DFT results

Task: estimate the DFT-PBEsol result for CdHg3TeSe3 (Cm).
Answer: average volume per atom 30.0 A^3/atom